r2SCAN ΔSCF on r2SCAN+rVV10 geometries gives a surface Cu atom (bonded to 8 Cu, and to In of the adsorbate; level with the adsorbate-free surface's top heavy atom; one of 2 alike) beside reacted InMe3 (split into CH3In (on Cu) and 2 × CH3 (on Cu)) on bare Cu(100) (coverage 0.99 per nm²) (remark: its lab check passed, but had no case like this; other products may be lower) a Cu 2p3/2 binding energy (referenced to the Fermi level, calibrated to one measured line) of 932.80 eV, a ΔEB(Cu 2p3/2) relative to the substrate line of 0.00 eV, an initial-state contribution to the Cu 2p3/2 core-level shift relative to the substrate peak of -0.14 eV and a Cu 2p3/2 XPS shift due to final-state effects, measured from the substrate's own peak of 0.14 eV.